Computed values

Formula; System; Functional; Remark; Result
a-SiO2 with 4.1 F/nm²; reaction MoCl5 → MoCl4* + Cl*, simulation cell cross-section 1.45 nm²; optB88-vdW//r2SCAN+rVV10; "r2SCAN+rVV10 missed its lab check on barriers; one patch of a glass that a learned potential made; the slab has a lower form"; "activation barrier relative to the adsorbed state 2.69 eV; apparent barrier (transition state vs. separated reactants) 1.85 eV"
bare Si(001)-2×1 surface; "reaction SiH3CH3(g) → SiH3* + CH3* (dissociative adsorption; the two halves go to the two atoms of one dimer) at whichever two nearby dimer atoms give the lowest path (bare Si and bare Si), periodic surface cell, 2.36 nm²"; rev-vdW-DF2//r2SCAN+rVV10; r2SCAN+rVV10 missed its lab check on barriers; "Ea from the adsorbed state 1.31 eV; apparent activation energy (TS relative to the separated reactants) 0.75 eV; activation energy of the reverse reaction 2.88 eV; overall reaction barrier, maximum energy rise from any state to a subsequent state 1.31 eV"
bare Ru(0001); reaction SiMe3Cl → SiMe3* + Cl* (SiMe3Cl = chlorotrimethylsilane), 1.01 nm² cell; RPBE//r2SCAN+rVV10; r2SCAN+rVV10 missed its lab check on barriers; "activation barrier relative to the adsorbed state 0.91 eV; apparent barrier (transition state vs. separated reactants) 1.25 eV"
Si0.5Ge0.5(100)-(2×1) slab whose dimer atoms each carry one H; reaction Si-H* + SiMe3(NMe2) → Si-SiMe3* + HNMe2 (ligand exchange on a hydrogen-ended surface), periodic surface cell, 1.22 nm²; HSE06-D3(BJ)//r2SCAN+rVV10; "not checked against measurements; one random arrangement of the alloy"; "Ea from the adsorbed state 1.12 eV; apparent activation energy (TS relative to the separated reactants) 0.55 eV; energy barrier of the reverse surface reaction, from adsorbed products 1.07 eV; overall kinetic barrier for reaction and desorption (largest cumulative climb between any state and a later one) 1.12 eV"
stepped (000-1) surface of 4H-SiC (bilayer step height), all other surface sites capped by H; reaction H(g) + Cl* → HCl(g) (abstraction by a radical) at a surface Si atom at a step's edge, next to an H-covered Si atom, in-plane cell area 2.62 nm²; r2SCAN+rVV10; this method missed its lab check on barriers; "Ea from the adsorbed state 0.46 eV; apparent activation energy (TS relative to the separated reactants) 0.36 eV; energy barrier of the reverse surface reaction, from adsorbed products 0.28 eV; overall kinetic barrier for reaction and desorption (largest cumulative climb between any state and a later one) 0.46 eV"
H-covered AlN(000-1); reaction H* + H* → H2(g) (recombinative desorption) at two neighbouring top atoms (N-H and N-H), H on three top atoms in four, 1.00 nm² cell; rev-vdW-DF2//r2SCAN+rVV10; "r2SCAN+rVV10 missed its lab check on barriers; a spin crossing wasn't calculated; its electronic state is in doubt; the path was followed in a higher electronic state"; "activation energy Ea 5.01 eV; energy barrier of the reverse surface reaction, from adsorbed products 0.33 eV"
clean amorphous HfO2 surface; reaction SiMe3(NMe2) → SiMe3* + NMe2* (dissociative adsorption), slab area 1.19 nm² per cell; r2SCAN+rVV10; "this method missed its lab check on barriers; one patch of a glass that a learned potential made"; "activation energy Ea measured from the adsorbed state 0.81 eV; ΔE‡ relative to separated reactants -0.96 eV; activation barrier for the reverse reaction 1.43 eV; effective barrier (largest climb from any state to a later one along the reaction path) 0.81 eV"
clean β-Si3N4(0001); reaction Hf(NEtMe)4 → Hf(NEtMe)3* + NEtMe* (dissociative adsorption), periodic surface cell, 1.50 nm²; HSE06-D3(BJ)//r2SCAN+rVV10; r2SCAN+rVV10 missed its lab check on barriers; "Ea from the adsorbed state 1.09 eV; apparent activation energy (TS relative to the separated reactants) -5.43 eV"
hydroxylated (0001) surface of α-Al2O3 with a bridging OH density of 15.3 nm⁻²; "reaction O-AlMeCl* + H2O → O-AlCl(OH)* + CH4 (co-reactant's ligand exchange; following O-H* + AlMe2Cl → O-AlMeCl* + CH4; the grafted Al is bonded to one O and two OH of the surface), periodic surface cell, 1.37 nm²"; ωB97M-V//r2SCAN+rVV10; r2SCAN+rVV10 missed its lab check on barriers; "Ea from the adsorbed state 0.74 eV; apparent activation energy (TS relative to the separated reactants) 0.12 eV; energy barrier of the reverse surface reaction, from adsorbed products 2.15 eV"
bare ZrN(100) surface; "etch step *NH + HCl(g) → Cl (on 1 Zr) + *NH-H (HCl splitting its H-Cl bond; once the site has reacted with 1 HCl), 1.36 nm^2 surface supercell"; RPBE//r2SCAN+rVV10; "not checked against measurements; a barrierless path may exist; its electronic state is in doubt"; Ea from the adsorbed state 0.39 eV
bare W(110); "reaction C4H11OSi* → CH3* + C3H8OSi* at a full inhibitor layer of methoxytrimethylsilane (bound by SiMe3(OMe) → SiC4H11O* + ½ H2; 2.7 per nm²), 1.48 nm² cell"; RPBE//r2SCAN+rVV10; "r2SCAN+rVV10 missed its lab check on layers' densities and losses; other bonds change too; some of the layer's molecules broke further as it was packed"; reaction barrier 1.30 eV
H-covered GaN(0001); "reaction AlCl3(g) + H* → AlCl2* + HCl(g) (exchange with a surface group; the molecule's Cl atom bonds to the surface group's H atom, and the rest of the molecule stays on the surface) at a surface Ga atom, H on three top atoms in four, 1.05 nm² cell"; r2SCAN+rVV10; not checked against measurements; "forward barrier from an intermediate state 1.34 eV; apparent activation energy (TS relative to the separated reactants) -0.70 eV; backward barrier from an intermediate 1.07 eV; overall kinetic barrier for reaction and desorption (largest cumulative climb between any state and a later one) 2.07 eV"
bare Ir(111) surface; reaction MoO2Cl2 → MoO2Cl* + Cl* (dissociative adsorption), periodic surface cell, 1.02 nm²; rev-vdW-DF2//r2SCAN+rVV10; "r2SCAN+rVV10 missed its lab check on barriers; a higher saddle may lie on the way; the saddle covers only a later part of the step"; "barrier height with respect to the start of the path 0.04 eV; apparent activation energy (TS relative to the separated reactants) -1.86 eV; activation energy of the reverse reaction 0.16 eV"
hydroxylated wurtzite ZnO(0001) with 5.6 bridging OH/nm²; reaction O-H* + Sn(NMe2)4 → O-Sn(NMe2)3* + HNMe2 (first ligand exchange), periodic surface cell, 1.08 nm²; RPBE//r2SCAN+rVV10; "r2SCAN+rVV10 missed its lab check on barriers; the polar slab has an unscreened field"; "Ea from the adsorbed state 0.06 eV; apparent activation energy (TS relative to the separated reactants) 0.49 eV; energy barrier of the reverse surface reaction, from adsorbed products 0.24 eV; overall kinetic barrier for reaction and desorption (largest cumulative climb between any state and a later one) 0.49 eV"